Simulation summary

PtPdNi₂Si₂ in No. 99, neutral silicon antisite on the platinum site, cell size N_atoms = 24
functional: r²SCAN
average outward relaxation of the first-neighbor shell around the defect: 0.028 angstrom
max. displacement of host atoms: 0.362 angstrom

Hf₄Ti₂CN₅ in No. 156, neutral hafnium vacancy (site 4 of 4), cell size N_atoms = 48
functional: r²SCAN
average outward relaxation of the first-neighbor shell around the defect: 0.088 angstrom
max. displacement of host atoms: 0.148 angstrom

Ti2VCN2 in I4/mmm, neutral V vacancy, 30-atom cell
functional: r²SCAN
average outward relaxation of the first-neighbor shell around the defect: 0.043 angstrom
max. displacement of host atoms: 0.148 angstrom

PtPd₅As in No. 123, neutral arsenic antisite on the palladium site (12-fold site), cell size N_atoms = 28
functional: r²SCAN
average outward relaxation of the first-neighbor shell around the defect: -0.015 angstrom
max. displacement of host atoms: 0.167 angstrom